| Formula | Case | Method | Remark | Largest barrier from a minimum on the path itself [eV] | Overall reaction energy, separated reactants to separated products [eV] | Reaction energy for desorption of the gaseous product [eV] |
|---|---|---|---|---|---|---|
| clean Mo(110) | reaction C8H18O3P* + H2 → OctPO3H2 + H* at a full inhibitor layer of octylphosphonic acid (bound by OctPO3H2 → PC8H18O3* + ½ H2; 5.9 per nm²), 1.54 nm² cell | rev-vdW-DF2//r2SCAN+rVV10 | r2SCAN+rVV10 missed its lab check on layers' densities and losses; other bonds change too | 0.90 | 1.16 | 0.01 |